PBEsol predicts that CrMoO6 (P4mm) (remark: doubtful: it relaxed to a cell whose proportions differ from the given one's by over 8%) has an enthalpy of formation of -1.79 eV per atom. WC predicts that Mn2AuZn (P4/mmm, No. 123) (remark: not the ground state; doubtful: it includes the strain energy of another functional's geometry) has an enthalpy of formation of 0.07 eV per atom. LDA gives BaAl2ZrSe6 (I-42m, No. 121) (remark: doubtful: it includes the strain energy of another functional's geometry) an enthalpy of formation of -0.99 eV per atom. PBEsol predicts that Co2PtNiSi4 (Pm, No. 6) has an enthalpy of formation of -0.67 eV per atom. LAK gives ordered Ta0.75Nb0.25N (P3m1, No. 156) (remark: doubtful: it includes the strain energy of another functional's geometry) an enthalpy of formation of -0.83 eV per atom. PBEsol gives Ti3C2 MXene (P6_3/mmc, No. 194) an enthalpy of formation of -0.76 eV per atom. PBE predicts that Sr4Nb2O9 (P-3m1, No. 164) has an enthalpy of formation of -2.89 eV per atom. PBE+D3(BJ) predicts that Al3N2P (Imm2) (remark: doubtful: it includes the strain energy of another functional's geometry) has an enthalpy of formation of -0.96 eV per atom. r2SCAN predicts that CSiO4 (F222, No. 22) (remark: doubtful: it includes the strain energy of another functional's geometry) has an enthalpy of formation of -1.88 eV per atom. r2SCAN gives TaWRh6 (P4/mmm, No. 123) an enthalpy of formation of -0.44 eV per atom. PBE+U gives Ba4EuAl2Si7 (C2/m, No. 12) an enthalpy of formation of -0.40 eV per atom. AM05 gives Ru2NF2Cl (Pmmm, No. 47) (remark: doubtful: it includes the strain energy of another functional's geometry) an enthalpy of formation of -0.50 eV per atom.